Relaxed structures from a DFT study of the gas-phase protolysis TiH(CH3)Cl2 + H2 → TiH2(CH3)Cl + HCl

They can include metastable forms and fragments. Learned potentials proposed many of the starting structures.

A free molecule (1 C, 1 Cl, 5 H and 1 Ti atoms, singlet), relaxed in ωB97X-D3(BJ):
8
pbc="F F F"
Ti 0.14 -0.653 0.646
C -0.23 0.778 -0.727
H -1.236 1.174 -0.494
H -0.226 0.352 -1.745
H 0.515 1.589 -0.658
Cl 2.109 -1.549 0.348
H -1.095 -1.795 0.477
H 0.024 0.104 2.154
